Calculated properties

Task: estimate the HSE result for the Li1 Na1 Te1 (100) surface (P4/nmm) (6.7 Å thick).
Answer: theoretical energy band gap 2.38 eV

Task: estimate the SevenNet-0 (machine-learned potential) result for neutral Ca$_{\mathrm{i}}$ in Ca1 Cl6 Rb1 V1 (P312) (pure-element reservoirs, 27-atom supercell).
Answer: defect formation energy -3.52 eV

Task: estimate the HSE result for the (101) surface of Hf5MnRh4 (P4/mmm) (9.4 Å film).
Answer: theoretical energy band gap 0.00 eV

Task: estimate the GGA-PBEsol result for a film, in (100) orientation, of Mg3 Si2 (around 8 Å in thickness).
Answer: unit-cell parameter a 5.239 Å, b-axis lattice constant 13.57 Å, nearest-neighbor distance averaged over all atoms 2.597 Å and out-of-plane distance between the outermost atoms 7.208 Å

Measurements on undoped Mg2SiO4 (forsterite, Pnma) find a band gap of 7.8 eV.
Task: estimate the r2SCAN0 result for As$_{\mathrm{Si}}$ in dimagnesium silicate (Cmc2$_1$) (substitution level 1/6).
Answer: theoretical largest spacing between adjacent energy levels near the Fermi level 2.579 eV, theoretical energy gap between occupied and unoccupied states 2.557 eV, total spin magnetic moment of the cell 1 μB and highest spin magnetic moment among all atomic sites 0.220 μB

Q: What does LDA give for the Cu4 Mo1 (110) surface (I4/mmm) (3.6 Å thick)?
A: The density of states within about 0.2 eV of the Fermi energy is 0.399 states/eV per atom.

Q: What does GGA-PBEsol give for the Al5 V1 (10$\bar{1}$0) surface (P6$_3$22) (8.4 Å thick)?
A: The work function Φ is 4.02 eV.

Task: estimate the r2SCAN+D3(BJ) result for C$_2$N$_2$H$_5$Cl (Cmc2$_1$).
Answer: average volume per atom 10.6 Å³ per atom

Q: What does GGA-PBEsol give for N$_{\mathrm{As}}$ (next to 2 B) in As4 B1 Ga1 In2 (Pmm2) (substitution level 1/16)?
A: The substitutional energy is -0.19 eV.

Task: estimate the GGA-PBEsol result for Co$_{\mathrm{Ir}}$ (site 2 of 3) in Ir2 Ni1 Sc3 (P$\bar{3}$m1) (substitution level 1/12).
Answer: density of states within about 0.4 eV of the Fermi energy 0.500 states/eV per atom

Task: estimate the GGA-PBEsol result for CdSn3Se4 (P4/mmm).
Answer: K$_0$ 58 GPa

Q: What does r2SCAN0 give for Pb$_{\mathrm{Sn}}$ in Cu2 Mg1 Sn1 Te4 (I$\bar{4}$2m) (substitution level 1/4)?
A: The theoretical energy gap between occupied and unoccupied states is 0.991 eV.

Task: estimate the r2SCAN+rVV10 result for B1 Ca1 Si1 (P$\bar{6}$m2).
Answer: density of states within about 0.2 eV of the Fermi energy 0.309 states/eV per atom and Fermi-surface average of v$_F$ 6.353 10⁵ m/s

Q: What does HSE12s give for Fe5Si (P-3m1)?
A: The density of states within about 0.2 eV of the Fermi energy is 0.173 states/eV per atom, the spin polarisation near the Fermi level is 19.60 % and the highest spin magnetic moment among all atomic sites is 3.065 μB.

Q: What does HSE03 give for Ag3 Cu1 La4 (P4/mmm)?
A: The theoretical energy band gap is 0.00 eV.

Task: estimate the HSE result for Ag substituting for Zn in Sc4Ir2PdZn (R-3m) (1 in 4) (remark: doubtful).
Answer: substitutional energy 0.30 eV